1. amorphous InGaZnO4 of low density (4.75 g/cm³), O atom (bonded to 1 In, 1 Ga and 1 Zn; 3.90 Å from the defect) at an O vacancy holding one H (charge +1; as H on metal; the missing O was bonded to 1 In and 2 Ga; nearest metals In at 2.0 Å, Ga at 2.7 Å, Ga at 2.9 Å, Zn at 3.2 Å and Zn at 3.3 Å): DFT (r2SCAN) (remark: not checked against measurements; a learned potential made the glass; includes a lasting rearrangement of the glass; without the cell's charged background, about 0.2 eV higher per unit of positive charge; with the core hole its sign may differ) O 1s BE shift (initial state only) vs. mean O BE of the defect-free film -0.04 eV, initial-state O 1s core-level binding energy shift relative to the same atom in the defect-free structure -0.02 eV